Calculations on N on O's site next to Ti on Zr's site in monoclinic ZrO2 [P21/c] (charge +2, spin 1/2, on the O site with 3 Zr at a mean 2.09 Å, about C1 symmetry, nucleus: Zr with 7 O at 2.07 to 2.28 Å, 3.12 Å from the atom with the most spin) with r²SCAN on HSE06 geometries (remark: hardly checked against measurements for such a metal; the isotropic part is numerically unsure by about 3 MHz; the isotropic part lacks core polarization; in a test radical the isotropic part was over 25% off the all-electron value) yield an isotropic component of the ⁹¹Zr hyperfine tensor of -13.4 MHz.
Calculations on Al on Zr's site next to Sc on Hf's site in HfZrO4 [Pc] (polar orthorhombic phase, Hf and Zr in alternate (001) planes, charge -1, spin 1/2, about C1 symmetry, nucleus: Zr with 7 O at 2.03 to 2.31 Å, 4.72 Å from the atom with the most spin) with PBEsol on HSE06 geometries (remark: this charge is never the stable one; the isotropic part is numerically unsure by about 3 MHz; the isotropic part lacks core polarization) yield an isotropic component of the ⁹¹Zr hyperfine tensor of -2.71 MHz.